Computed values

monoclinic HfO2, (N(O) + Sn(Hf)) complex, q = 0, S = 1/2, 3-fold coordinated O site with a mean Hf–O distance of 2.08 Å, approximate C1 symmetry | r²SCAN on HSE06 geometries (remark: this charge is never the stable one) | total spin-up minus spin-down population of the Hf atoms: -0.01 electrons | total spin-up minus spin-down population of the N atoms: 0.87 electrons | total spin-up minus spin-down population of the O atoms: 0.15 electrons | total spin-up minus spin-down population of the Sn atoms: 0.00 electrons
ordered Hf0.5Zr0.5O2 [Pc], (N(O) + W(Hf)) complex, polar o-phase, (001) planes stacked Hf/Zr/Hf/Zr, q = 0, spin state S = 1/2, O site with a first shell of 2 Hf + 1 Zr at d_avg = 2.11 Å, local symmetry ~C1 | r²SCAN on HSE06 geometries | total spin-up minus spin-down population of the Hf atoms: 0.02 electrons | total spin-up minus spin-down population of the N atoms: -0.04 electrons | total spin-up minus spin-down population of the O atoms: 0.21 electrons | total spin-up minus spin-down population of the W atoms: 0.77 electrons | total spin-up minus spin-down population of the Zr atoms: 0.04 electrons